| formula | space group | functional | shortest P–S bond length [Å] | shortest Ag–S bond length [Å] | shortest Ag–Te bond length [Å] |
|---|---|---|---|---|---|
| Ag5PTe2S4 | Amm2, no. 38 | r2SCAN meta-GGA | 2.07 | 2.54 | 2.82 |